Q: What does RPBE give for an isolated Rh adatom on Cu(100) (remark: the same calculation in r2SCAN+rVV10 missed its lab check on barriers)?
A: The minimum activation energy for surface diffusion by hopping is 0.873 eV and the adatom–surface atom exchange barrier, Eex is 0.690 eV.